m-hafnium dioxide, complex of Hf-site Nb and Hf-site Al (NbHf–AlHf), most stable geometry for each charge state by HSE (remark: the pair may not be bound; the supercell may bias an open shell's anisotropy; not checked against measurements) → ∂E^f/∂ε_biax, (001) plane, tensile ε > 0, q = -2, EF = VBM 87 meV/%, slope of defect formation energy vs. tensile strain, uniaxial stress along [100], charge -2, Fermi level at the valence band edge -70 meV/%
α-Al2O3 (R-3c), F on O's site next to Hf on Al's site, in its lowest form at each charge by HSE (remark: the supercell may bias an open shell's anisotropy; not checked against measurements) → ∂E^f/∂ε_biax, (001) plane, tensile ε > 0, q = -1, EF = VBM -521 meV/%, strain derivative of the defect formation energy for uniaxial stress along [100] (tensile strain positive), charge state -1, EF at the VBM, minimum over defect orientations -215 meV/%, formation energy change per unit tensile strain under [100] uniaxial stress, highest value over orientations, q = -1, EF at the valence band maximum -120 meV/%